CuGePSe (space group R3m), ion: Cu, by: vacancy, directions: 1
functional: a learned potential (on structures that it relaxed and DFT didn't)
MLIP migration energy for vacancy-mediated Cu diffusion along the most favorable pathway: 0.98 eV